Computed values

Task: estimate the WC result for B1-MoN (Fm-3m) (remark: doubtful: it includes the strain energy of another functional's geometry).
Answer: formation energy per atom -0.19 eV atom⁻¹
When MoN (phase not stated) is measured, the formation enthalpy is -70 kJ/mol, or -0.363 eV/atom.

Q: What does SevenNet-0 (machine-learned potential) give for Ga₅P₂BiSb₂ (R3m, #160)?
A: The formation energy per atom is -0.16 eV atom⁻¹.

Q: What does MS0 give for Pd₂CuSn (Pmmn, #59) (remark: doubtful: it includes the strain energy of another functional's geometry)?
A: The formation energy per atom is -0.45 eV atom⁻¹.

Q: What does BEEF-vdW give for ordered TiV₂Mo₀.₅W₀.₅C₂ (Cm, #8) (remark: doubtful: it includes the strain energy of another functional's geometry)?
A: The formation energy per atom is -0.46 eV atom⁻¹.

Task: estimate the GAM result for Al₂Ga₅N₄As₃ (Imm2, #44) (remark: doubtful: it includes the strain energy of another functional's geometry).
Answer: formation energy per atom 0.10 eV atom⁻¹

Q: What does GAM give for ordered Mg₀.₂₅Cd₀.₅Zn₀.₂₅Te (R3m, #160) (R3m order with 30% unlike pairs) (remark: doubtful: it includes the strain energy of another functional's geometry)?
A: The formation energy per atom is -0.35 eV atom⁻¹.

Q: What does PET-OMat-S (machine-learned potential) give for NbIr₂Co (Cmcm, #63)?
A: The formation energy per atom is -0.46 eV atom⁻¹.

Task: estimate the MS-B86bl result for UPt₂Ge₂ (P4/nmm, #129) (remark: doubtful: it includes the strain energy of another functional's geometry).
Answer: formation energy per atom -0.54 eV atom⁻¹

Q: What does DFT (r2SCAN) give for YGaO₃ (Imma, #74)?
A: The formation energy per atom is -2.99 eV atom⁻¹.

Task: estimate the vdW-DF2 result for ordered Ga₀.₈₇₅Al₀.₁₂₅Se (P3m1, #156).
Answer: formation energy per atom -0.63 eV atom⁻¹

Q: What does DFT (LDA) give for Fe₄IrCoSi₂ (P-4m2, #115)?
A: The formation energy per atom is -0.39 eV atom⁻¹.

Q: What does MS2 give for Ag₂InAsS₄ (I-4, #82) (remark: doubtful: it includes the strain energy of another functional's geometry)?
A: The formation energy per atom is -0.11 eV atom⁻¹.

Task: estimate the DFT (r2SCAN) result for PbCdZnSe₃ (P3m1, #156).
Answer: formation energy per atom -0.63 eV atom⁻¹

Task: estimate the BEEF-vdW result for ScBi₂Se₄ (R-3m, #166) (remark: doubtful: it includes the strain energy of another functional's geometry).
Answer: formation energy per atom -0.70 eV atom⁻¹

Task: estimate the TPSS result for SrCuSe₂ (P4/mmm, #123) (remark: doubtful: it includes the strain energy of another functional's geometry).
Answer: formation energy per atom -1.01 eV atom⁻¹

Task: estimate the PET-OMat-S (machine-learned potential) result for PdNiAuIn (Pmmm, #47).
Answer: formation energy per atom -0.25 eV atom⁻¹

Q: What does DFT (r2SCAN) give for AgAuGa₂Se₈ (P-1, #2)?
A: The formation energy per atom is -0.19 eV atom⁻¹.

Task: estimate the RPA@PBEsol result for NiAg (Pmma, #51) (spins ferromagnetic) (remark: doubtful: it includes the strain energy of another functional's geometry).
Answer: formation energy per atom 0.29 eV atom⁻¹

Q: What does PET-OMat-S (machine-learned potential) give for InBi3Se2Te4 (Imm2)?
A: The formation energy per atom is -0.11 eV atom⁻¹.

Task: estimate the LAK result for MgBeSi₂As₄ (I-4, #82).
Answer: formation energy per atom -0.27 eV atom⁻¹

Q: What does WC give for BaLaZnNbO₆ (P1, #1) (remark: doubtful: it includes the strain energy of another functional's geometry)?
A: The formation energy per atom is -2.89 eV atom⁻¹.

Q: What does hybrid DFT (HSE06) give for FeCoIn (I4mm, #107) (remark: doubtful: it includes the strain energy of another functional's geometry)?
A: The formation energy per atom is 0.00 eV atom⁻¹.

Q: What does DFT (r2SCAN) give for Sc₃Al₂Ga₂N₇ (R3m, #160)?
A: The formation energy per atom is -1.37 eV atom⁻¹.

Task: estimate the DFT-PBEsol result for Ag₂HgGeS₂Te₂ (Ama2, #40).
Answer: formation energy per atom -0.11 eV atom⁻¹